compound, case, functional, remark, result
hydroxylated (0001) surface of α-Al2O3 with a bridging OH density of 15.3 nm⁻², "C atom (in C2CoO2; bonded to O and Co; one of 2 alike) of the adsorbed product of the step O-H* + CoCp(CO)2 → O-Co(CO)2* + CpH, θ = 0.73 nm⁻²", r²SCAN on r²SCAN+rVV10 geometries, "the product may have lower forms; less sure, as electrons probably drifted into a level that the hole pulls down", "Bader charge of C (with the core hole, counting its charge) 0.42 e; adsorbate's gain of Bader electrons with the core hole (which overstates the charge transfer) 0.39"
Ru(0001) with one hcp-bound O atom per four top-layer Ru atoms (2×2 periodicity), "C atom (bonded to 2 F, and to 2 Ru of the surface) of intact adsorbed CF2, θ = 0.99 nm⁻²", r²SCAN on r²SCAN+rVV10 geometries, "at best metastable, as a reacted form is lower", "Bader charge of C (ground state) 0.88 e; Bader charge of C (with the core hole, counting its charge) 0.25 e; adsorbate's gain of Bader electrons with the core hole (which overstates the charge transfer) 1.06"
"TiSi2(001) (Strukturbericht C54, clean surface)", "C atom (bonded to 3 H and N; one of 6 alike) of intact adsorbed ZrCp(NMe2)3, θ = 0.64 nm⁻²", r²SCAN on r²SCAN+rVV10 geometries, "the thin slab distorts; the surface is metastable, as it has a lower form; at best metastable, as a reacted form is lower", "Bader charge of C (ground state) 0.29 e; Bader charge of C (with the core hole, counting its charge) -0.83 e; adsorbate's gain of Bader electrons with the core hole (which overstates the charge transfer) 0.53; range of the initial-state C 1s shifts over the like atoms (highest less lowest) 0.10 eV"
Si(111) surface with each topmost Si atom capped by one CH3, "surface C atom (bonded to 3 H, and to F of the adsorbate; 3.1 Å above the adsorbate-free surface's top heavy atom) beside reacted XeF2 (split into Xe (with no bond to the surface), CH3F (with CH3 from the slab, with no bond to the surface) and F (on Si)), θ = 0.87 nm⁻²", r²SCAN on r²SCAN+rVV10 geometries, other products may be lower, Bader charge of C (ground state) 0.50 e